r²SCAN+rVV10 run on rock-salt PbSe, substitutional Mo impurity at the Pb site (Mo_Pb) finished: net atomic charge of Mo from Bader analysis, defect charge state +2 = 1.32 e, net atomic charge of Mo from Bader analysis, defect charge state +1 = 1.24 e
r²SCAN+rVV10 run on orthorhombic Sb₂Se₃, Mo interstitial (Moᵢ) finished: net atomic charge of Mo from Bader analysis, defect charge state +6 = 1.26 e, net atomic charge of Mo from Bader analysis, defect charge state +5 = 1.27 e, net atomic charge of Mo from Bader analysis, defect charge state +4 = 1.21 e, net atomic charge of Mo from Bader analysis, defect charge state +3 = 1.13 e, net atomic charge of Mo from Bader analysis, defect charge state -2 = 0.78 e, net atomic charge of Mo from Bader analysis, defect charge state -3 = 0.67 e